Relaxed structures from a DFT study of these cases:
- an O vacancy with added 2 H near the interface of SiO2 on the polar faces of GaN
- an O vacancy near the interface of SiO2 on the polar faces of GaN

They can include metastable forms and reference structures, such as a clean host or a free molecule. Learned potentials proposed many of the starting structures, and made any amorphous part.

A periodic cell (Ga79H8N75O72Si33), relaxed in r2SCAN:
267
Lattice="11.4786 0 0 -0.4415 11.4701 0 0.483 -0.349 25.1699" pbc="T T T"
N 2.285 8.855 0.386
N 8.473 7.249 0.514
N 4.596 11.135 0.596
N 9.375 4.221 0.692
N 6.243 4.923 0.714
N 3.204 5.711 0.652
N 0.111 6.507 0.699
N 5.417 8.045 0.679
N 10.706 9.601 0.834
N 7.724 10.391 0.839
N 1.888 0.482 0.863
N 10.311 1.22 0.912
N 7.199 1.958 0.889
N 0.987 3.481 0.895
N 4.117 2.728 0.997
Ga 1.888 7.056 1.205
Ga 4.066 9.367 1.191
Ga 8.008 5.473 1.255
Ga 4.966 6.225 1.317
Ga 10.263 7.77 1.263
Ga 7.199 8.584 1.326
Ga 1.027 10.105 1.323
Ga 6.758 0.145 1.381
Ga 3.724 0.893 1.367
Ga 8.976 2.468 1.436
Ga 11.113 4.773 1.36
Ga 0.554 1.715 1.532
Ga 5.886 3.225 1.504
Ga 2.756 3.992 1.459
Ga 9.452 10.922 1.5
N 8.052 5.519 3.246
N 1.899 7.058 3.213
N 10.25 7.797 3.247
N 4.084 9.335 3.199
N 6.748 0.143 3.341
N 3.676 0.903 3.342
N 11.139 4.746 3.32
N 4.973 6.273 3.276
N 7.187 8.559 3.276
N 1.021 10.084 3.279
N 0.578 1.689 3.443
N 8.949 2.46 3.388
N 5.868 3.216 3.424
N 2.76 3.99 3.385
N 9.414 10.866 3.422
Ga 3.212 5.789 3.936
Ga 0.124 6.543 3.895
Ga 8.503 7.281 3.932
Ga 5.405 8.062 3.9
Ga 2.347 8.821 3.915
Ga 10.739 9.559 3.949
Ga 1.912 0.388 3.975
Ga 10.279 1.189 4.035
Ga 7.185 1.924 4.005
Ga 4.088 2.695 4
Ga 0.99 3.493 4.003
Ga 9.367 4.265 3.961
Ga 6.305 5.023 3.965
Ga 7.63 10.336 3.971
Ga 4.542 11.09 3.957
N 1.893 0.389 5.926
N 7.17 1.927 5.943
N 0.992 3.473 5.934
N 9.366 4.258 5.913
N 6.3 5.016 5.917
N 3.226 5.775 5.886
N 0.127 6.534 5.871
N 8.502 7.289 5.896
N 5.422 8.059 5.88
N 2.348 8.835 5.882
N 10.745 9.569 5.901
N 7.632 10.335 5.926
N 4.544 11.097 5.922
N 10.28 1.175 5.978
N 4.077 2.703 5.951
Ga 8.934 2.465 6.54
Ga 11.144 4.745 6.529
Ga 1.905 7.047 6.5
Ga 10.269 7.8 6.533
Ga 9.411 10.828 6.549
Ga 6.753 0.139 6.568
Ga 3.652 0.901 6.556
Ga 0.592 1.681 6.569
Ga 5.856 3.23 6.553
Ga 2.749 4.005 6.551
Ga 8.048 5.521 6.588
Ga 4.98 6.284 6.564
Ga 7.182 8.556 6.564
Ga 4.11 9.317 6.565
Ga 1.015 10.086 6.574
N 1.928 7.048 8.429
N 6.763 0.141 8.526
N 3.643 0.904 8.508
N 0.606 1.671 8.526
N 8.919 2.457 8.468
N 5.844 3.232 8.501
N 2.719 4.014 8.495
N 11.138 4.72 8.475
N 4.988 6.276 8.531
N 10.261 7.801 8.489
N 7.195 8.56 8.533
N 4.126 9.317 8.542
N 9.432 10.813 8.499
N 8.03 5.513 8.554
N 1.016 10.093 8.552
Ga 10.266 1.177 9.018
Ga 0.159 6.525 9
Ga 7.162 1.951 9.134
Ga 4.05 2.732 9.064
Ga 9.37 4.224 9.13
Ga 2.335 8.796 9.141
Ga 4.545 11.132 9.126
Ga 1.908 0.398 9.227
Ga 0.976 3.464 9.183
Ga 6.262 4.988 9.237
Ga 3.214 5.776 9.175
Ga 8.51 7.288 9.197
Ga 5.458 8.029 9.205
Ga 10.746 9.545 9.207
Ga 7.671 10.343 9.171
N 10.232 1.185 10.897
N 3.987 2.76 10.949
N 0.224 6.523 10.866
N 7.124 1.955 11.084
N 9.355 4.206 11.07
N 3.226 5.768 11.1
N 2.373 8.798 11.09
N 7.738 10.367 11.121
N 4.534 11.15 11.11
N 0.901 3.433 11.208
N 8.508 7.271 11.177
N 5.484 8.05 11.229
N 10.791 9.487 11.248
N 1.928 0.407 11.288
N 6.215 4.955 11.251
Ga 4.127 9.34 11.484
Ga 11.105 4.843 11.604
Ga 6.797 0.159 11.709
Ga 3.748 1.048 11.742
Ga 0.435 1.576 11.699
Ga 8.92 2.416 11.67
Ga 5.719 3.119 11.726
Ga 10.349 7.596 11.669
Ga 9.537 10.906 11.683
Ga 2.719 4.002 11.792
Ga 8.016 5.45 11.768
Ga 1.894 7 11.786
Ga 7.269 8.618 11.892
Ga 1.096 10.033 11.918
Ga 4.914 6.265 11.959
O 10.632 6.037 13.058
O 10.951 0.313 13.191
O 4.886 2.028 13.206
H 2.733 3.944 13.316
H 1.682 6.932 13.295
O 6.636 -0.169 13.449
O 8.931 1.982 13.433
O 8.178 5.306 13.559
O 7.397 8.934 13.688
O 1.486 9.765 13.66
O 4.812 6.352 13.787
Si 9.602 5.574 14.242
Si 9.817 0.919 14.257
Si 7.064 10.352 14.412
Si 4.961 2.407 14.811
O 8.488 11.117 14.76
O 6.063 3.618 14.873
O 3.191 8.073 14.898
Si 2.393 9.481 14.946
O 10.128 4.239 14.963
O 3.537 10.642 14.995
Si 3.946 6.659 15.118
O 3.506 2.9 15.314
O 2.822 5.481 15.321
O 9.627 6.819 15.278
O 10.582 1.672 15.467
O 0.977 3.503 15.67
O 6.096 10.232 15.723
O 5.425 1.191 15.762
Si 10.891 3.198 15.931
Si 2.494 4.012 15.916
O 7.378 5.819 16.035
Si 4.734 11.071 16.007
Si 6.784 4.292 16.164
O 1.525 9.517 16.296
Si 8.521 6.931 16.44
O 4.796 6.766 16.537
O 7.908 3.27 16.704
O 8.179 8.508 16.651
O 10.493 9.861 16.858
O 5.63 4.42 17.302
O 10.355 3.341 17.472
O 2.638 4.078 17.501
Si 0.487 9.562 17.503
Si 9.011 9.635 17.485
O 4.238 10.784 17.522
O 8.102 10.96 17.684
Si 5.276 5.912 17.856
O 9.119 6.462 17.869
Si 8.825 3.186 18.048
O 0.499 8.138 18.297
O 0.929 10.758 18.524
O 6.605 6.411 18.692
O 8.578 1.804 18.832
Si 2.745 4.838 18.903
O 4.062 5.79 18.911
Si 8.013 0.302 19.001
O 9.357 9.169 19.005
Si 4.885 -0.211 19.06
O 8.361 4.348 19.089
Si 8.142 5.957 19.065
O 6.424 0.255 19.169
O 1.449 5.769 19.168
O 3.997 1.123 19.327
Si 0.99 7.265 19.574
O 2.88 3.628 19.946
Si 1.201 -0.183 20.054
O 4.044 10.012 20.054
O 2.283 8.006 20.201
O 1.633 1.361 20.283
Si 3.102 2.075 20.295
O 8.155 11.062 20.344
Si 9.432 10.079 20.352
O 8.617 6.598 20.464
O 10.699 11.071 20.462
O 11.251 7.102 20.653
Si 2.865 9.315 20.946
O 1.681 10.412 21.05
Si 9.79 7.347 21.297
O 9.498 8.931 21.469
O 3.884 2.206 21.702
O 5.423 0.135 22.331
O 3.183 8.817 22.485
Si 4.819 1.533 22.816
O 9.697 6.76 22.833
O 5.043 4.941 23.352
O 2.422 5.673 23.371
O 5.752 8.992 23.369
O 9.807 2.267 23.602
O 5.925 2.441 23.573
O 8.398 4.454 23.608
O 11.135 4.596 23.559
O 0.865 7.844 23.57
O 7.029 6.62 23.653
O 7.798 -0.202 23.81
O 1.152 1.269 23.764
Si 2.172 8.744 23.774
O 8.369 8.688 23.816
O 1.645 10.276 23.835
Ga 5.612 10.727 23.77
O 9.929 10.707 23.813
Ga 6.601 4.178 23.912
Ga 0.707 6.036 23.888
H 4.43 7.043 23.861
Si 8.571 7.107 23.946
O 3.742 1.008 23.974
Si 9.818 3.806 24.035
Ga 10.881 0.94 24.109
H 3.213 3.451 24.149
Si 3.611 4.871 24.054
Si 5.753 7.588 24.071
Si 8.466 10.22 24.241
Si 2.324 0.326 24.28
H 7.668 1.585 25.033
H 1.479 3.037 25.046
H 11.137 9.348 24.984
H 4.666 2.404 25.151

A periodic cell (Ga79H8N75O72Si33, charge +2, net moment 2 μB), relaxed in r2SCAN:
267
Lattice="11.4786 0 0 -0.4415 11.4701 0 0.483 -0.349 25.1699" pbc="T T T"
N 2.292 8.861 0.387
N 8.482 7.265 0.523
N 3.22 5.731 0.64
N 4.587 11.144 0.602
N 9.383 4.233 0.695
N 6.238 4.944 0.698
N 0.108 6.53 0.707
N 5.425 8.052 0.716
N 10.714 9.622 0.843
N 7.728 10.397 0.841
N 1.9 0.508 0.859
N 10.316 1.228 0.908
N 7.202 1.969 0.879
N 0.997 3.501 0.893
N 4.12 2.748 0.998
Ga 1.875 7.093 1.222
Ga 4.062 9.381 1.208
Ga 8.027 5.49 1.269
Ga 10.27 7.796 1.289
Ga 1.035 10.13 1.325
Ga 6.759 0.152 1.381
Ga 3.727 0.908 1.389
Ga 8.984 2.476 1.437
Ga 11.12 4.791 1.369
Ga 4.978 6.248 1.353
Ga 7.215 8.6 1.352
Ga 0.556 1.729 1.533
Ga 5.892 3.232 1.504
Ga 2.757 3.996 1.482
Ga 9.454 10.936 1.506
N 1.905 7.071 3.221
N 4.088 9.348 3.212
N 6.752 0.157 3.341
N 11.145 4.762 3.328
N 8.053 5.533 3.25
N 4.976 6.282 3.292
N 10.255 7.813 3.265
N 7.194 8.572 3.295
N 1.027 10.102 3.284
N 3.682 0.921 3.353
N 0.583 1.706 3.446
N 8.954 2.475 3.388
N 5.875 3.233 3.42
N 2.766 4.008 3.396
N 9.417 10.882 3.427
Ga 0.127 6.557 3.909
Ga 5.411 8.079 3.917
Ga 2.349 8.84 3.927
Ga 1.915 0.406 3.985
Ga 10.283 1.204 4.042
Ga 7.192 1.937 4.009
Ga 4.096 2.711 4.013
Ga 0.991 3.507 4.014
Ga 9.373 4.276 3.969
Ga 6.312 5.032 3.982
Ga 3.213 5.806 3.956
Ga 8.508 7.295 3.95
Ga 10.744 9.58 3.959
Ga 7.636 10.354 3.984
Ga 4.549 11.105 3.968
N 1.898 0.406 5.935
N 7.176 1.943 5.946
N 0.998 3.489 5.948
N 9.372 4.273 5.923
N 6.305 5.03 5.931
N 3.23 5.79 5.907
N 0.133 6.549 5.887
N 8.508 7.301 5.911
N 5.427 8.071 5.895
N 2.352 8.85 5.897
N 10.75 9.585 5.912
N 7.637 10.35 5.936
N 4.55 11.112 5.931
N 10.286 1.19 5.985
N 4.084 2.719 5.963
Ga 8.939 2.478 6.55
Ga 11.148 4.759 6.54
Ga 1.907 7.065 6.512
Ga 10.272 7.818 6.542
Ga 6.759 0.155 6.578
Ga 3.657 0.915 6.565
Ga 0.595 1.695 6.58
Ga 5.865 3.242 6.566
Ga 2.756 4.017 6.561
Ga 8.055 5.535 6.603
Ga 4.987 6.298 6.578
Ga 7.189 8.573 6.577
Ga 4.117 9.334 6.574
Ga 1.018 10.106 6.583
Ga 9.415 10.845 6.559
N 6.77 0.156 8.534
N 3.648 0.919 8.518
N 0.611 1.687 8.539
N 8.925 2.473 8.477
N 5.852 3.245 8.513
N 2.723 4.027 8.516
N 11.145 4.736 8.496
N 1.931 7.066 8.457
N 10.267 7.816 8.503
N 7.199 8.573 8.545
N 9.437 10.829 8.509
N 8.036 5.526 8.568
N 4.99 6.288 8.556
N 4.134 9.332 8.554
N 1.02 10.113 8.565
Ga 10.27 1.19 9.032
Ga 0.153 6.542 9.001
Ga 7.171 1.961 9.146
Ga 4.062 2.74 9.07
Ga 9.373 4.235 9.146
Ga 2.344 8.829 9.138
Ga 4.554 11.15 9.136
Ga 1.913 0.418 9.244
Ga 0.977 3.472 9.199
Ga 3.217 5.787 9.165
Ga 8.512 7.301 9.209
Ga 5.466 8.047 9.222
Ga 10.748 9.566 9.218
Ga 7.677 10.358 9.183
Ga 6.272 4.996 9.254
N 10.239 1.2 10.909
N 0.231 6.541 10.887
N 3.998 2.771 10.957
N 7.133 1.966 11.094
N 9.368 4.219 11.086
N 3.238 5.775 11.136
N 2.385 8.828 11.103
N 7.745 10.377 11.132
N 4.543 11.167 11.115
N 0.909 3.445 11.236
N 8.517 7.28 11.188
N 5.49 8.061 11.244
N 1.937 0.425 11.306
N 6.225 4.965 11.266
N 10.795 9.503 11.258
Ga 4.151 9.365 11.508
Ga 11.109 4.851 11.634
Ga 6.808 0.172 11.727
Ga 0.433 1.579 11.734
Ga 8.927 2.426 11.688
Ga 5.734 3.126 11.743
Ga 1.908 7.04 11.696
Ga 10.343 7.625 11.69
Ga 9.536 10.923 11.697
Ga 3.762 1.057 11.761
Ga 2.73 3.99 11.783
Ga 8.026 5.461 11.782
Ga 7.28 8.63 11.906
Ga 1.088 10.063 11.933
Ga 4.95 6.282 11.986
O 10.674 6.06 13.088
O 10.96 0.334 13.202
O 4.898 2.021 13.203
H 2.778 3.955 13.317
H 1.744 6.951 13.269
O 8.918 1.974 13.443
O 6.179 11.265 13.454
O 8.208 5.318 13.566
O 7.404 8.913 13.701
O 1.447 9.733 13.668
O 4.824 6.356 13.806
Si 9.809 0.918 14.272
Si 9.624 5.58 14.265
Si 7.064 10.332 14.423
O 8.489 11.103 14.749
Si 4.963 2.39 14.814
O 6.054 3.611 14.882
O 3.102 8.011 14.857
O 10.15 4.236 14.963
Si 2.365 9.459 14.951
O 3.548 10.578 14.978
Si 3.92 6.631 15.117
O 2.794 5.438 15.25
O 3.493 2.872 15.287
O 9.634 6.816 15.306
O 10.555 1.664 15.493
O 0.971 3.462 15.687
O 6.098 10.213 15.733
O 5.407 1.162 15.753
Si 2.483 3.98 15.898
Si 10.878 3.187 15.953
O 7.356 5.835 16.036
Si 4.727 11.04 16.004
Si 6.775 4.3 16.169
O 1.522 9.521 16.31
Si 8.509 6.936 16.451
O 4.728 6.746 16.554
O 7.906 3.287 16.707
O 8.173 8.514 16.655
O 10.482 9.877 16.855
O 5.619 4.422 17.306
O 10.342 3.346 17.49
O 2.671 4.097 17.474
Si 0.469 9.571 17.508
Si 9.003 9.644 17.488
O 4.217 10.763 17.517
O 8.092 10.967 17.685
Si 5.253 5.904 17.873
O 9.096 6.467 17.885
Si 8.809 3.191 18.061
O 0.469 8.138 18.286
O 0.912 10.761 18.538
O 6.58 6.41 18.71
O 8.548 1.809 18.838
Si 2.721 4.835 18.887
O 4.053 5.769 18.948
Si 7.995 0.302 19.001
O 9.355 9.18 19.009
Si 4.869 -0.228 19.052
O 8.338 4.35 19.106
O 1.416 5.756 19.133
Si 8.123 5.959 19.079
O 6.405 0.239 19.169
O 3.986 1.114 19.318
Si 0.968 7.255 19.548
O 2.835 3.618 19.929
Si 1.187 -0.201 20.075
O 4.023 10.009 20.064
O 2.284 7.971 20.155
O 1.653 1.33 20.347
Si 3.101 2.07 20.281
O 8.136 11.066 20.349
Si 9.416 10.09 20.357
O 8.599 6.595 20.487
O 10.681 11.083 20.483
O 11.244 7.105 20.652
Si 2.841 9.275 20.924
O 1.643 10.35 21.054
Si 9.783 7.359 21.292
O 9.477 8.937 21.476
O 3.957 2.288 21.656
H 4.778 4.574 22.326
O 5.418 0.165 22.378
O 3.151 8.741 22.455
Si 4.83 1.582 22.806
O 9.721 6.789 22.85
O 4.948 5.009 23.183
O 2.389 5.822 23.383
O 5.59 8.911 23.408
O 5.904 2.589 23.509
O 9.82 2.268 23.614
O 8.461 4.478 23.584
O 11.182 4.599 23.573
O 0.807 7.928 23.61
O 7.034 6.548 23.681
O 7.75 -0.249 23.804
O 1.143 1.269 23.762
O 8.264 8.669 23.811
Si 2.173 8.756 23.764
O 1.755 10.318 23.816
Ga 5.57 10.679 23.783
O 9.902 10.687 23.811
Ga 6.697 4.225 23.943
Ga 0.631 6.121 23.891
O 3.728 1.132 23.962
Si 9.865 3.805 24.041
Si 8.58 7.103 23.956
Ga 10.878 0.916 24.103
H 3.186 3.54 24.066
Si 3.501 4.974 24.099
Si 5.742 7.52 24.122
Si 8.442 10.201 24.239
Si 2.346 0.368 24.277
H 7.684 1.588 25.024
H 1.472 3.052 25.044
H 11.144 9.347 24.991
H 4.64 2.413 25.153

A periodic cell (Ga79H8N75O72Si33, charge +1, net moment 1 μB), relaxed in r2SCAN:
267
Lattice="11.4786 0 0 -0.4415 11.4701 0 0.483 -0.349 25.1699" pbc="T T T"
N 2.316 8.861 0.356
N 8.508 7.097 0.457
N 3.241 5.785 0.6
N 5.547 8.05 0.602
N 4.581 11.128 0.561
N 9.431 4.158 0.702
N 6.275 4.876 0.675
N 0.147 6.47 0.682
N 1.882 0.473 0.801
N 1.034 3.473 0.822
N 10.719 9.549 0.792
N 7.74 10.348 0.832
N 10.317 1.173 0.855
N 7.211 1.922 0.865
N 4.125 2.726 0.924
Ga 4.11 9.341 1.151
Ga 8.049 5.389 1.346
Ga 5.051 6.255 1.302
Ga 1.896 7.107 1.258
Ga 10.274 7.725 1.264
Ga 1.041 10.098 1.304
Ga 6.752 0.109 1.379
Ga 3.707 0.885 1.352
Ga 2.792 4.011 1.399
Ga 11.168 4.734 1.4
Ga 7.31 8.522 1.369
Ga 0.563 1.703 1.492
Ga 8.99 2.397 1.454
Ga 5.891 3.176 1.504
Ga 9.472 10.881 1.491
N 5.008 6.263 3.236
N 1.913 7.049 3.21
N 10.268 7.765 3.226
N 4.116 9.308 3.155
N 1.037 10.07 3.25
N 6.764 0.118 3.322
N 3.687 0.891 3.307
N 2.787 3.991 3.319
N 11.165 4.725 3.32
N 8.075 5.477 3.272
N 7.231 8.525 3.285
N 0.592 1.68 3.397
N 8.968 2.429 3.379
N 5.883 3.194 3.403
N 9.437 10.844 3.4
Ga 3.24 5.779 3.929
Ga 0.143 6.524 3.921
Ga 5.432 8.051 3.91
Ga 2.375 8.82 3.913
Ga 4.554 11.071 3.946
Ga 1.922 0.376 3.966
Ga 10.306 1.163 4.04
Ga 7.199 1.898 4.013
Ga 4.097 2.682 3.992
Ga 1.027 3.473 3.997
Ga 9.398 4.222 3.991
Ga 6.315 4.996 3.984
Ga 8.536 7.25 3.967
Ga 10.761 9.537 3.95
Ga 7.654 10.32 3.982
N 1.906 0.378 5.906
N 7.186 1.913 5.937
N 4.091 2.692 5.93
N 1.016 3.459 5.917
N 9.388 4.236 5.921
N 6.315 5 5.916
N 3.248 5.762 5.867
N 0.145 6.518 5.873
N 8.525 7.267 5.907
N 5.443 8.044 5.872
N 2.368 8.825 5.866
N 10.762 9.551 5.891
N 7.651 10.321 5.922
N 4.558 11.085 5.901
N 10.301 1.159 5.969
Ga 11.167 4.726 6.546
Ga 1.927 7.037 6.505
Ga 6.765 0.124 6.573
Ga 3.665 0.889 6.553
Ga 0.61 1.67 6.578
Ga 8.951 2.443 6.556
Ga 5.869 3.213 6.564
Ga 2.769 3.995 6.558
Ga 8.066 5.5 6.608
Ga 4.998 6.272 6.577
Ga 10.29 7.786 6.553
Ga 7.201 8.543 6.577
Ga 4.128 9.306 6.568
Ga 1.033 10.075 6.576
Ga 9.43 10.813 6.56
N 1.942 7.039 8.428
N 6.774 0.133 8.522
N 3.654 0.896 8.499
N 0.618 1.666 8.526
N 8.933 2.447 8.476
N 5.855 3.225 8.504
N 2.732 4.007 8.492
N 11.153 4.71 8.482
N 5.002 6.269 8.533
N 10.276 7.791 8.497
N 7.209 8.551 8.536
N 4.141 9.309 8.534
N 1.03 10.084 8.546
N 9.447 10.806 8.501
N 8.043 5.5 8.563
Ga 10.281 1.167 9.036
Ga 0.174 6.516 9.017
Ga 7.173 1.941 9.143
Ga 4.06 2.721 9.07
Ga 9.384 4.214 9.15
Ga 2.351 8.79 9.146
Ga 4.555 11.123 9.13
Ga 1.919 0.389 9.232
Ga 0.991 3.457 9.199
Ga 3.228 5.768 9.184
Ga 8.523 7.278 9.211
Ga 5.471 8.024 9.218
Ga 10.761 9.538 9.218
Ga 7.684 10.335 9.178
Ga 6.272 4.981 9.255
N 10.244 1.182 10.912
N 0.232 6.518 10.883
N 3.993 2.754 10.952
N 7.133 1.952 11.088
N 9.364 4.203 11.089
N 3.238 5.763 11.104
N 2.386 8.793 11.092
N 7.748 10.363 11.125
N 4.542 11.148 11.107
N 0.912 3.432 11.219
N 8.519 7.265 11.186
N 5.493 8.048 11.237
N 10.798 9.484 11.249
N 1.934 0.401 11.289
N 6.219 4.956 11.27
Ga 4.137 9.341 11.511
Ga 11.114 4.842 11.627
Ga 6.804 0.154 11.706
Ga 3.752 1.041 11.745
Ga 0.447 1.576 11.716
Ga 8.928 2.409 11.684
Ga 5.726 3.116 11.732
Ga 10.357 7.597 11.685
Ga 9.545 10.901 11.698
Ga 2.73 3.999 11.801
Ga 8.022 5.449 11.786
Ga 1.906 6.997 11.794
Ga 7.279 8.614 11.897
Ga 1.102 10.027 11.91
Ga 4.915 6.272 11.978
O 10.637 6.043 13.084
O 10.932 0.296 13.217
O 4.888 2.052 13.214
H 2.752 3.959 13.327
H 1.712 6.92 13.305
O 6.631 -0.177 13.447
O 8.922 1.981 13.449
O 8.172 5.335 13.583
O 7.412 8.933 13.694
O 1.457 9.738 13.657
O 4.76 6.418 13.807
Si 9.802 0.915 14.275
Si 9.6 5.587 14.264
Si 7.059 10.348 14.412
Si 4.955 2.426 14.814
O 8.465 11.124 14.796
O 6.039 3.652 14.898
O 3.531 10.646 14.948
O 10.114 4.246 14.985
O 3.106 8.078 15.016
Si 2.357 9.509 14.953
Si 3.908 6.68 15.154
O 3.499 2.893 15.347
O 9.62 6.821 15.321
O 2.815 5.474 15.369
O 10.56 1.672 15.491
O 5.437 1.199 15.741
O 0.963 3.497 15.691
O 6.075 10.219 15.714
Si 10.874 3.199 15.944
Si 2.479 4 15.938
Si 4.725 11.082 15.96
O 7.357 5.836 16.081
Si 6.758 4.31 16.192
O 1.478 9.674 16.293
Si 8.504 6.944 16.468
O 4.778 6.779 16.569
O 7.883 3.287 16.732
O 8.144 8.517 16.682
O 10.418 9.927 16.849
O 5.608 4.43 17.34
O 10.34 3.352 17.491
O 2.603 4.056 17.538
Si 0.418 9.648 17.474
Si 8.952 9.671 17.495
O 4.205 10.833 17.478
O 8.012 10.972 17.707
Si 5.247 5.923 17.881
O 9.087 6.497 17.919
Si 8.812 3.203 18.063
O 0.452 8.198 18.23
O 0.809 10.823 18.544
O 6.566 6.411 18.75
O 8.568 1.822 18.856
Si 2.683 4.88 18.899
O 4.018 5.802 18.933
Si 4.821 -0.12 18.994
Si 7.943 0.344 19.006
O 9.333 9.226 19.025
O 8.351 4.36 19.121
O 1.395 5.834 19.149
Si 8.108 5.964 19.094
O 6.35 0.362 19.169
O 3.907 1.21 19.246
Si 0.938 7.344 19.51
O 2.757 3.711 20.016
O 3.972 10.114 19.996
Si 1.108 -0.124 20.07
O 2.231 8.082 20.14
O 1.564 1.418 20.297
Si 3.032 2.131 20.252
Si 9.352 10.128 20.376
O 8.061 11.09 20.359
O 8.581 6.59 20.519
O 10.619 11.119 20.541
O 11.204 7.218 20.612
Si 2.809 9.398 20.876
O 1.615 10.474 21.045
Si 9.75 7.41 21.281
O 9.37 8.967 21.502
O 3.879 2.25 21.636
O 5.324 0.096 22.314
O 3.175 8.894 22.392
H 2.329 4.46 22.635
Si 4.773 1.529 22.751
O 9.774 6.822 22.842
O 4.959 4.795 23.298
O 2.327 4.999 23.444
O 1.123 7.64 23.442
O 5.415 8.866 23.404
O 5.956 2.397 23.481
O 11.176 4.514 23.496
O 7.022 6.471 23.544
O 9.724 2.241 23.596
O 1.055 1.183 23.685
O 8.554 4.654 23.7
H 3.847 6.989 23.694
Si 2.262 8.736 23.733
Ga 5.49 10.676 23.749
O 7.687 -0.288 23.786
O 1.615 10.225 23.814
O 9.816 10.592 23.758
O 3.643 1.097 23.897
Ga 0.636 5.986 23.936
Si 8.64 6.377 23.903
O 7.965 8.601 23.862
Ga 6.51 4.108 23.952
Si 3.803 5.567 24.028
Ga 10.794 0.837 24.067
Si 9.915 3.734 24.099
Si 6.464 7.923 24.076
Si 2.274 0.303 24.223
Si 8.36 10.149 24.239
H 11.133 9.313 24.946
H 7.677 1.541 25.01
H 1.485 3.047 24.973
H 4.684 2.37 25.081
